First-principles data

monoclinic HfO2 [P21/c], Te on O's site, on the O site with 4 Hf neighbours at a mean 2.20 Å, net spin 0 μB at charge +4 and 1 μB at charge +3 by DFT (r2SCAN) (remark: it has rearranged away from the named sites; one charge is never the lowest (negative U); an unsure charge correction; such energies were too low in their lab check) → vertical optical emission energy, conduction band to defect, charge +4 before capture 1.13 eV, E_abs for electron photoemission to the conduction band from q = +3 (vertical) 3.98 eV